Simulation summary

crystal; space group; theory; ΔHf [eV/atom]
monoclinic PtTi; P21/m; r²SCAN; -1.01
rhombohedral Cd5PbTe6; R3; GGA-PBEsol; -0.31